Si vacancy near the nitrided SiO₂/4H-SiC interfaces on both polar faces, 3.2 Å into the 4H-SiC from interface 1, the Si face, (0001), of 4H-SiC against nitrided SiO2, at a site bonded to 4 C; HSE06 (remark: one site in one model; the defect moves or rebonds away from this site; its rebonding leaves an atom further out short of a bond; this method missed its lab check); thermodynamic transition level ε(+2/+1) relative to the 4H-SiC valence band maximum 1.01 eV; ε(+2/+1) relative to the conduction band minimum of 4H-SiC, measured downward 2.12 eV; (+2/+1) charge transition level above the a-SiO₂ VBM 3.53 eV; (+2/+1) charge transition level below the CBM of amorphous SiO₂ 3.94 eV